Calculated properties

DFT (r2SCAN) predicts that the (010) surface of monoclinic In$_{2}$HfSiO$_{7}$ (space group Cm) (13.2 Å thick) has a calculated band-gap energy of 3.13 eV.
hybrid DFT (HSE06) predicts that the (010) surface of orthorhombic SrZn$_{2}$Al$_{5}$ (space group Immm) (14.6 Å thick) has a calculated band-gap energy of 0.00 eV.
hybrid DFT (HSE06) predicts that the (100) surface of PtGeS (space group Pca21) (11.7 Å film) has a calculated band-gap energy of 0.44 eV.
DFT (PBEsol) gives Au1 N1 Sr2 (space group #11) a calculated band-gap energy of 0.00 eV.
hybrid DFT (HSE06) gives the (110) surface of tetragonal Zr$_{5}$Ru$_{4}$Ni (space group P4/mmm) (6.8 Å thick) a calculated band-gap energy of 0.00 eV.
MGGAC gives a (100) film of HfWO4 (about 10 Å thick ({110} on the underlying tetragonal axes), with Se for the outermost O) a calculated band-gap energy of 0.00 eV.
hybrid DFT (HSE06) predicts that the (110) surface of Sn5SSe4 (space group C2/m) (7.9 Å film) has a calculated band-gap energy of 1.07 eV.
HISS gives the (110) surface of cubic LiScIrSb (space group F$\bar{4}$3m) (6.8 Å thick) a calculated band-gap energy of 0.00 eV.
OFR2 gives the (101) surface of tetragonal TiRh$_{5}$Ga$_{4}$ (space group P4/mmm) (11.5 Å thick) a calculated band-gap energy of 0.00 eV.
OFR2 gives the (110) surface of monoclinic Fe$_{2}$Ir$_{5}$Ni$_{2}$ (space group C2/m) (10.6 Å thick) (remark: not the ground state) a calculated band-gap energy of 0.00 eV.
HSE12s predicts that the (010) surface of monoclinic Ca$_{5}$MnP$_{4}$ (space group Cm) (4.0 Å thick) (remark: not the ground state) has a calculated band-gap energy of 1.50 eV.
DFT (r2SCAN) gives the (010) surface of monoclinic Ru$_{2}$CoNiGe$_{4}$ (space group Cm) (9.3 Å thick) a calculated band-gap energy of 0.00 eV.
DFT (r2SCAN) gives Sc6P3Sb2Bi (space group C2/m) a calculated band-gap energy of 0.00 eV.
HSE06+D3(BJ) gives a sheet of DySBr (space group Pmmn) (1 layer) a calculated band-gap energy of 3.69 eV.
DFT (r2SCAN) gives the (100) surface of tetragonal PdZn$_{3}$ (space group I4/mmm) (3.7 Å thick) a calculated band-gap energy of 0.00 eV.
DFT (r2SCAN) predicts that the (001) surface of monoclinic AlBiS$_{2}$ (space group P2/c) (11.8 Å thick) has a calculated band-gap energy of 0.00 eV.
hybrid DFT (HSE06) predicts that Mn2CoAl (space group P4mm) has a calculated band-gap energy of 0.00 eV.
DFT (r2SCAN) gives the (100) surface of orthorhombic HfMoN$_{2}$ (space group Pnma) (10.9 Å thick) a calculated band-gap energy of 0.00 eV.
rev-vdW-DF2 predicts that a 2D form of monoclinic Ga$_{6}$Te$_{4}$SeS (space group Cm) (layer count 1) has a calculated band-gap energy of 1.54 eV.
DFT (PBEsol) predicts that NaCl-type uranium monoarsenide has a calculated band-gap energy of 0.00 eV. Measurements on it find a band gap of 0 eV (a metal, no gap).
BEEF-vdW gives a (001)-oriented film of BaNiSi (≈8-Å-thick layer, indices in the ordered crystal's lattice basis) a calculated band-gap energy of 0.00 eV.
rev-vdW-DF2 gives monoclinic Hf$_{2}$ZrSnS$_{8}$ (space group Pm) a calculated band-gap energy of 0.40 eV.
hybrid DFT (HSE06) gives monoclinic RuOsTe$_{4}$ (space group P2/m) a calculated band-gap energy of 1.05 eV.
DFT (PBEsol) gives a (0001)-oriented film of TiZn$_{3}$ (thickness of about 8 Å, with substitution of the outermost Zn by Ag) a calculated band-gap energy of 0.00 eV.